Within HISS, substitutional C on the Si site with added H near the SiO2/4H-SiC{0001} interface (1.4 Å deep in 4H-SiC, interface 2, C-face (000-1) 4H-SiC/SiO2) (remark: one site in one model; not checked against measurements) is found to have an energy gain on capture of a free H atom (positive if bound) without change of the charge state +1 of 3.48 eV, an energy gain on capture of a free H atom (positive if bound) without change of the charge state 0 of 1.90 eV, an energy gain on capture of a free H atom (positive if bound) without change of the charge state -1 of 2.51 eV, an Eb vs. free H atom (EF = Ev + Eg/2 in 4H-SiC, > 0 if bound) of 1.90 eV and a H removal energy referenced to the free atom at EF = Ev + Eg of 4H-SiC (positive if bound) of 2.24 eV.